Calculated properties

transition-state theory on rev-vdW-DF2//r²SCAN+rVV10 gives Mo(CO)6 adsorbed on bare C54-phase TiSi₂(001) (surface cell area 1.57 nm², p = 10 Pa) (remark: not checked against measurements; includes a rearrangement of the surface; the adsorbed molecule has a nearly broken bond; the slab has a lower form) a log10 of the equilibrium fractional coverage of the molecular (non-dissociated) precursor state at 250 °C, ignoring its reactions of 0.0. r²SCAN+rVV10 gives a surface Ru atom (bonded to 9 Ru, and to Cl of the adsorbate; level with the adsorbate-free surface's top heavy atom; one of 5 alike) beside reacted Si(nPr)Cl3 (split into C3H7Cl2Si (on Ru) and Cl (on Ru)) on bare Ru(0001) (coverage 0.99 per nm²) (remark: other products may be lower) a minimum bond distance r_min(Ru–Ru) of 2.59 Å, a largest bonded Ru–Ru distance of 2.73 Å and a r(Ru_surf–Cl_ads) of 2.49 Å.